Calculated properties

Formula; System; Functional; Remark; Result
(01-12) InF3 surface; reaction In* + DME(g) → In(DME)* (DME = 1,2-dimethoxyethane) at a top In atom (originally bonded to 6 F), lateral cell area of 1.17 nm²; r2SCAN+rVV10; not checked against measurements; ligand uptake energy (negative = exothermic) -1.42 eV
β-Si3N4(0001) with 6.0 NH2 and 6.0 NH per nm²; "C atom (in C9H24N3Zr; bonded to 3 H and C; one of 3 alike) of the adsorbed product of the step N-H* + Zr(NEtMe)4 → N-Zr(NEtMe)3* + HNEtMe, coverage 0.67 per nm²"; PBEsol ΔSCF on r2SCAN+rVV10 geometries; "not checked against measurements; the product may have lower forms"; C 1s CLS referenced to C bonded to 3 H and C in the free Zr(NEtMe)4 molecule -1.22 eV
α-cristobalite SiO2(101) with 4.9 single silanols per nm²; band of the O-H stretch of weakly hydrogen-bonded OH bonded to Si (one mode per cell) at the reacting site before the step Al-O-H* + Hf(NMe2)4 → Al-O-Hf(NMe2)3* + HNMe2 (earlier: AlMe3 monomer binds at O-H and loses Me as CH4, then H2O replaces the grafted group's Me with OH, releasing CH4 (twice)), 1.6 nm² cell; r2SCAN+rVV10; not checked against measurements; per-cell infrared absorption intensity for light polarized normal to the surface 71 km/mol
antiparallel homobilayer of CaI2 in which the upper layer is offset from AbC CbA stacking by 1/6 of the long diagonal of the unit cell; sites lettered from the bottom, anions in capitals, AbC AcB is at 1/3; r2SCAN+rVV10; not checked against measurements; "total energy relative to the AbC AcB stacking 45.75 meV per unit cell; d_int (distance between the layers' facing atomic planes) 3.944 Å; electrostatic potential offset between vacuum plateaus (top minus bottom) -1.2 mV"
gas-phase oxygen transfer IrCp + N2O → IrOCp + N2; -; ωB97M-V//ωB97X-D3(BJ); "this method missed its lab check on activation energies; strong spin-orbit coupling is left out"; activation enthalpy ΔH‡ at 298 K for the triplet pathway from isolated reactants -124.8 kJ/mol
alpha-GaN; silicon–manganese complex (Si_Ga–Mn_Ga), q = 0, point group Cs; r²SCAN; -; "average Si–N bond length over 4 bonds to the defect Si 1.776 Å; total spin moment m_spin 5 μ_B"
elementary step Ti(CH3)Cl3(ads) + SiI3(ads) → Ti(CH3)Cl2(ads) + SiClI3(ads) on Si/Ti-terminated C54 TiSi2(131) (a < b < c axis setting); -; r2SCAN+rVV10//rev-vdW-DF2; "the same calculation in rev-vdW-DF2 missed its lab check; the barrier may be far too high, as the top wasn't joined to the reactant; no saddle, as the path falls straight to the products; a reactant or product has no intact minimum"; top of the proposed energy profile, referenced to the individually adsorbed reactants 2.05 eV
solid Bi(C9H18NSe2)3 (C9H18NSe2 has SMILES CCCCN(CCCC)C(=[Se])[Se-]); P-1 molecular crystal, primitive cell of 4 formula units, disorder represented by an ordered model; PBE0-D4//rev-vdW-DF2; the same calculation in rev-vdW-DF2 missed its lab check on differences between like compounds; "ΔE_sub (static, no vibrations) 251.3 kJ/mol; sublimation enthalpy at 298 K, estimated as the static lattice energy magnitude minus 2RT 246.4 kJ/mol; D4 dispersion contribution to the static sublimation energy 271.5 kJ/mol"